Calculated properties

compound  symmetry  theory  result
Sc2Mo4Ga3C3  C2/c  r2SCAN  nearest neighbours (Mo–C) 2.07 Å; nearest neighbours (Sc–C) 2.31 Å; nearest neighbours (Ga–Ga) 2.72 Å
K2NdPmTe4  P2/m  r²SCAN+rVV10  electron mass (along b) 0.42 m_e; electron mass (at 2° from a) 0.43 m_e; electron mass (at 2° from the normal to the ab plane) 0.72 m_e